At the DLPNO-CCSD(T)/CBS//B3LYP-D4 plus ωB97M-V/SMD solvation level, the cleavage of the Si-N bond in Si(OH)3-NHSiH3 (a Si3N4 model cluster) by aqueous F⁻ (1 further explicit water, etchant at 1 mol/L, associative path) (remark: this method missed its lab check; the change with temperature is unreliable; with so few waters the separated reactants lie too high, so the etchant seems too reactive; ωB97M-V's Si-N barriers are far below those from measured etch rates) shows a per-bond log10 TST rate (rate in s⁻¹) for 1 M etchant at T = 80 °C of 5.4.

At the LC-ωPBE-D3(BJ)/SMD//B3LYP-D4 level, the aqueous cleavage of the Si-N bond of Si(NH2)2(OH)-NHSiH3 (a cluster model of silicon nitride) by HF2⁻ with NH4⁺ (3 further explicit waters, etchant at 1 mol/L, its parts already together, associative path) (remark: this method missed its lab check; the change with temperature is unreliable; probably overstates the barrier, as another protonated group would leave first; ωB97M-V's Si-N barriers are far below those from measured etch rates) shows a log10 of the pseudo-first-order Eyring rate constant per bond in s⁻¹ at 80 °C and 1 mol/L preassociated etchant of 6.4.

At the PBE0-D3(BJ)/SMD//B3LYP-D4 level, the hydrolytic cleavage by H3O⁺(aq) of the Si–O bond in SiF3-OSi(NH2)3 (a molecular model of SiO_xN_y) (associative pathway, 3 additional explicit waters, etchant concentration 1 mol/L) (remark: this method missed its lab check; the change with temperature is unreliable) shows a per-bond log10 TST rate (rate in s⁻¹) for 1 M etchant at T = 80 °C of 7.8 and a per-bond log10 TST rate (rate in s⁻¹) for 1 M etchant at T = 160 °C of 8.9.

According to ωB97M-V/C-PCM//B3LYP-D4, Si–N bond cleavage by OH⁻ at Si(OH)2-NH in the Si(OH)2NH(SiH2NH)3 ring (silicon nitride cluster model) in aqueous solution (associative pathway, 3 additional explicit waters, etchant concentration 1 mol/L) (remark: this method missed its lab check; the change with temperature is unreliable; ωB97M-V's Si-N barriers are far below those from measured etch rates) has a per-bond log10 TST rate (rate in s⁻¹) for 1 M etchant at T = 80 °C of 2.4.

According to ωB97M-V/C-PCM//B3LYP-D4, the aqueous cleavage of the Si-N bond of Si(NH2)-NH at a corner of the cage Si4(NH)6, whose other corners bear H (a cluster model of silicon nitride) by H3PO4 (3 further explicit waters, etchant at 1 mol/L, direct path with no adduct) (remark: this method missed its lab check; the change with temperature is unreliable; ωB97M-V's Si-N barriers are far below those from measured etch rates) has a per-bond log10 TST rate (rate in s⁻¹) for 1 M etchant at T = 80 °C of 8.3 and a per-bond log10 TST rate (rate in s⁻¹) for 1 M etchant at T = 160 °C of 7.2.

At the LC-ωPBE-D3(BJ)/SMD//B3LYP-D4 level, the wet chemical oxidation of the Si-Si bond in silicon (cluster model Si(SiH3)3-SiH3) by aqueous HO2⁻ (stepwise oxidation mechanism, 3 additional explicit waters, etchant concentration 1 mol/L) (remark: this method missed its lab check; the change with temperature is unreliable) shows a per-bond log10 TST rate (rate in s⁻¹) for 1 M etchant at T = 80 °C of 0.9.

At the PBE0-D3(BJ)/SMD//B3LYP-D4 level, the aqueous SiF3-CH2SiH3 + H2O reaction (Si–C cleavage, cluster model of SiC or SiCO) (+3 explicit H2O, pure H2O, associative) (remark: this method missed its lab check; the change with temperature is unreliable) shows a log10 of the Eyring rate constant per bond (s⁻¹) in pure water at 80 °C of -10.1 and a log10 of the Eyring rate constant per bond (s⁻¹) in pure water at 160 °C of -7.4.

At the PBE0-D3(BJ)/SMD//B3LYP-D4 level, aqueous Ge–Ge hydrolysis of the germanium model cluster Ge(GeH3)(OH)2–GeH3 (+3 explicit H2O, pure H2O, associative) (remark: this method missed its lab check; the change with temperature is unreliable; ωB97M-V's barriers for Ge and SiGe are far above those from measured etch rates) shows a log10 of the Eyring rate constant per bond (s⁻¹) in pure water at 80 °C of -7.8 and a log10 of the Eyring rate constant per bond (s⁻¹) in pure water at 160 °C of -5.7.

According to PBE0-D3(BJ)/SMD//B3LYP-D4, H3PO4-mediated Zr–O bond scission in the ZrO2 model cluster Zr(OH)3-OZr(OH)3 in water (explicit solvation by 3 further H2O, 1 mol dm⁻³ etchant, mechanism in which the metal first coordinates the new ligand) (remark: this method missed its lab check; the change with temperature is unreliable; the metal has fewer neighbors than in many solids, so may react far more easily than its film; the metal may hold too few waters; ωB97M-V's barriers on metals are below measured ones; forms with a further bridge, which can be much lower, were left out) has a per-bond log10 TST rate (rate in s⁻¹) for 1 M etchant at T = 80 °C of 4.3 and a per-bond log10 TST rate (rate in s⁻¹) for 1 M etchant at T = 160 °C of 5.7.

At the ωB97M-V/C-PCM//B3LYP-D4 level, the splitting of Si(OH)3-OH at its Si-O bond by HCl with water as the solvent (3 more waters included explicitly, 1 mol dm⁻³ etchant with its components already associated, proceeds associatively) (remark: this method missed its lab check; the change with temperature is unreliable) shows a log10 of the pseudo-first-order Eyring rate constant per bond in s⁻¹ at 80 °C and 1 mol/L preassociated etchant of 1.1.

At the PBE0-D3(BJ)/SMD//B3LYP-D4 level, HF-mediated Si–N bond scission in the SiCN model cluster Si(NH2)3-N(CH3)2 in water (associative pathway, 3 additional explicit waters, etchant concentration 1 mol/L) (remark: this method missed its lab check; the change with temperature is unreliable; ωB97M-V's Si-N barriers are far below those from measured etch rates) shows a per-bond log10 TST rate (rate in s⁻¹) for 1 M etchant at T = 80 °C of 8.1.

At the LC-ωPBE-D3(BJ)/SMD//B3LYP-D4 level, Ga(OH)2(H2O)–PH2 + H3O⁺(aq) (Ga–P acid hydrolysis, GaP cluster model) (no further explicit waters, etchant at 1 mol/L, hydrolysis) (remark: this method missed its lab check; the change with temperature is unreliable; the metal has fewer neighbors than in many solids, so may react far more easily than its film; the metal may hold too few waters; with so few waters the separated reactants lie too high, so the etchant seems too reactive; ωB97M-V's barriers on metals are below measured ones) shows a per-bond log10 TST rate (rate in s⁻¹) for 1 M etchant at T = 80 °C of 2.6 and a per-bond log10 TST rate (rate in s⁻¹) for 1 M etchant at T = 160 °C of 4.5.

At the PBE0-D3(BJ)/SMD//B3LYP-D4 level, the aqueous oxidation of the Si-Si bond of Si(SiH3)2(OH)-SiH3 (a cluster model of silicon) by H2O2 with F⁻ (3 further explicit waters, etchant at 1 mol/L, its parts already together, multistep oxidation) (remark: this method missed its lab check; the change with temperature is unreliable) shows a log10 of the pseudo-first-order Eyring rate constant per bond in s⁻¹ at 80 °C and 1 mol/L preassociated etchant of 0.9.

According to PBE0-D3(BJ)/SMD//B3LYP-D4, the aqueous cleavage of the Si-Si bond of SiH-Si under the dimer of a nine-atom cage cut from Si(100) and capped with H (a cluster model of silicon) by water (extra explicit H2O: 3, medium: pure water, mechanism: direct with no adduct) (remark: this method missed its lab check; the change with temperature is unreliable) has a log10 of the Eyring rate constant per bond (s⁻¹) in pure water at 80 °C of -7.4 and a log10 of the Eyring rate constant per bond (s⁻¹) in pure water at 160 °C of -5.2.

At the DLPNO-CCSD(T)/CBS//B3LYP-D4 plus ωB97M-V/SMD solvation level, the aqueous cleavage of the Si-H bond of Si(OH)3-H by HF (3 further explicit waters, etchant at 1 mol/L, associative path) (remark: this method missed its lab check; the change with temperature is unreliable) shows a per-bond log10 TST rate (rate in s⁻¹) for 1 M etchant at T = 80 °C of 0.0.

At the r2SCAN-D4/SMD//B3LYP-D4 level, the aqueous cleavage of the Si-Si bond of Si(OH)3-SiH3 (a cluster model of silicon) by two HF (3 further explicit waters, etchant at 1 mol/L, its parts already together, associative path) (remark: this method missed its lab check; the change with temperature is unreliable) shows a log10 of the pseudo-first-order Eyring rate constant per bond in s⁻¹ at 80 °C and 1 mol/L preassociated etchant of 0.3.

At the DLPNO-CCSD(T)/CBS//B3LYP-D4 plus ωB97M-V/SMD solvation level, the aqueous cleavage of the Si-N bond of Si(NHSiH3)2(NH2)-NH2 (a cluster model of silicon nitride) by OH⁻ (3 further explicit waters, etchant at 1 mol/L, associative path) (remark: this method missed its lab check; the change with temperature is unreliable; ωB97M-V's Si-N barriers are far below those from measured etch rates) shows a per-bond log10 TST rate (rate in s⁻¹) for 1 M etchant at T = 80 °C of 1.5.

At the r2SCAN-D4/SMD//B3LYP-D4 level, the aqueous cleavage of the Ta-O bond of TaO(OH)2-OTaO(OH)2 (a cluster model of Ta2O5) by H2PO4⁻ (3 further explicit waters, etchant at 1 mol/L, a path on which the metal first binds the new group) (remark: this method missed its lab check; the change with temperature is unreliable; rough, as its top isn't a saddle; the metal has fewer neighbors than in many solids, so may react far more easily than its film; the metal may hold too few waters; ωB97M-V's barriers on metals are below measured ones; forms with a further bridge, which can be much lower, were left out) shows a per-bond log10 TST rate (rate in s⁻¹) for 1 M etchant at T = 80 °C of 5.3 and a per-bond log10 TST rate (rate in s⁻¹) for 1 M etchant at T = 160 °C of 6.5.

According to LC-ωPBE-D3(BJ)/SMD//B3LYP-D4, the aqueous cleavage of the Si-O bond of SiF3-OSiH3 (a cluster model of SiO2) by H3PO4 with H3O⁺ (3 further explicit waters, etchant at 1 mol/L, its parts already together, associative path) (remark: this method missed its lab check; the change with temperature is unreliable; rough, as its top isn't a saddle) has a log10 of the pseudo-first-order Eyring rate constant per bond in s⁻¹ at 80 °C and 1 mol/L preassociated etchant of 4.3 and a log10 of the pseudo-first-order Eyring rate constant per bond in s⁻¹ at 160 °C and 1 mol/L preassociated etchant of 4.2.

At the LC-ωPBE-D3(BJ)/SMD//B3LYP-D4 level, Ge-H hydrolysis of Ge(GeH3)3-H by H2O (Ge cluster model, aqueous) (extra explicit H2O: 3, medium: pure water, mechanism: direct with no adduct) (remark: this method missed its lab check; the change with temperature is unreliable; ωB97M-V's barriers for Ge and SiGe are far above those from measured etch rates) shows a log10 of the Eyring rate constant per bond (s⁻¹) in pure water at 80 °C of -18.1 and a log10 of the Eyring rate constant per bond (s⁻¹) in pure water at 160 °C of -14.0.

At the PBE0-D3(BJ)/SMD//B3LYP-D4 level, Si–N bond cleavage in Si(OSiH3)(NH2)2-NHSiH3 (silicon oxynitride cluster model) by H2O in aqueous solution (+3 explicit H2O, pure H2O, associative) (remark: this method missed its lab check; the change with temperature is unreliable; ωB97M-V's Si-N barriers are far below those from measured etch rates) shows a log10 of the Eyring rate constant per bond (s⁻¹) in pure water at 80 °C of 0.4 and a log10 of the Eyring rate constant per bond (s⁻¹) in pure water at 160 °C of 1.0.

According to r2SCAN-D4/SMD//B3LYP-D4, ethylenediamine-assisted hydrolysis of the Si–O bond in Si(OH)3-OSi(OH)3 (SiO2 cluster model) in aqueous solution (associative pathway, 3 additional explicit waters, etchant concentration 1 mol/L) (remark: this method missed its lab check; the change with temperature is unreliable) has a per-bond log10 TST rate (rate in s⁻¹) for 1 M etchant at T = 80 °C of 5.5.

According to ωB97M-V/C-PCM//B3LYP-D4, the cleavage of the Si-N bond in Si(OH)2F-NHSiH3 (a Si3N4 model cluster) by aqueous F⁻ (associative pathway, 3 additional explicit waters, etchant concentration 1 mol/L) (remark: this method missed its lab check; the change with temperature is unreliable; ωB97M-V's Si-N barriers are far below those from measured etch rates) has a per-bond log10 TST rate (rate in s⁻¹) for 1 M etchant at T = 80 °C of 3.2.

At the DLPNO-CCSD(T)/CBS//B3LYP-D4 plus ωB97M-V/SMD solvation level, the aqueous cleavage of the Si-O bond of Si(CH2Cl)(OH)2-OSiH3 (a cluster model of a low-k film or a silane's monolayer) by OH⁻ (3 further explicit waters, etchant at 1 mol/L, associative path) (remark: this method missed its lab check; the change with temperature is unreliable) shows a per-bond log10 TST rate (rate in s⁻¹) for 1 M etchant at T = 80 °C of 4.5.